* MgZnBi4Se8 (R3m): MACE-MPA-0 (machine-learned potential) atomic volume 30.0 Å³ per atom